Calculated properties

Within WC, Zr3TiNb2Sb2 (I4mm) is found to have a D(E) averaged from about 0.4 eV below to about 0.4 eV above EF of 0.751 states/eV per atom.

Within HSE06 hybrid DFT, Mn substituting for Ru (site 2 of 2) in 6H-BaRuO3 (P63/mmc) (1 in 6) (remark: doubtful: the cells may be in different spin or electronic states, so their differences needn't come from the stated change) is found to have a D(E) averaged from about 0.4 eV below to about 0.4 eV above EF of 0.130 states/eV per atom.

Within r2SCAN meta-GGA, the point defect Sr(La) in MgLaCu2Al (I-4m2) (site fraction 1/5) is found to have a D(E) averaged from about 0.4 eV below to about 0.4 eV above EF of 0.673 states/eV per atom.

Within N12, the point defect C(i)^{0} in Sc2AgGa (Fm-3m) (supercell of 32 atoms) is found to have a D(E) averaged from about 0.4 eV below to about 0.4 eV above EF of 0.759 states/eV per atom.